Ca3Cd3Ga8 (011) in Immm, #71 / r2SCAN / surface energy σ: 0.8 J/m²
ordered Mg0.5Zn0.5S (120) in Pna2_1, #33 / r2SCAN / surface energy σ: 0.6 J/m²
MgSnO3 (11-26) in R3c, #161 / r2SCAN (remark: may be polar) / surface energy σ: 1.9 J/m²
LiSrPd2As2 (01-13) in P-3m1, #164 / r2SCAN / surface energy σ: 0.7 J/m²